Simulation summary

compound & system & theory & d(C–H) [Å] & C–C bond length [Å] & perpendicular height above the outermost heavy atom of the adsorbate-free substrate [Å] \\
\hline
O(2×1)/Mo(110) with threefold-hollow adsorption at θ_O = 0.5 & C atom (bonded to 3 H and C; one of 2 alike) of intact adsorbed iPrOH, 0.89 nm⁻² coverage & r²SCAN+rVV10 & 1.09 & 1.51 & 2.8 \\